Computed values

Within PBEsol + transition-state theory with r2SCAN vibrations, hexagonal Pd2Si (dipalladium silicide) (P-62m) (0.2 atomic percent excess palladium) (remark: the same calculation in r2SCAN missed its lab check on diffusion in compounds; the vibrations may not be converged with the k-points; a lower path may exist; may not be converged with the cell's size; the crystal distorts easily, so it may depend on the cell; may be far off, as the crystal is nearly unstable) is found to have a log10 of the net-transport (not tracer) diffusivity of Si in cm²/s at 100 °C (in the basal plane) of -37.8, a log10 of the net-transport (not tracer) diffusivity of Si in cm²/s at 300 °C (in the basal plane) of -26.4 and a log10 of the net-transport (not tracer) diffusivity of Si in cm²/s at 400 °C (in the basal plane) of -23.3.